Computed values

r²SCAN+rVV10 gives a free-standing (-111) film of 5 cation layers cut from monoclinic (P21/c) HfO2 (with 4 × (O replaced by 2 F) on each face per 44 Å² cell) (remark: not checked against measurements) a change from the bulk in the spacing between cation layers 2 and 3 (counted from the surface, mean of both faces) of 0.3 %.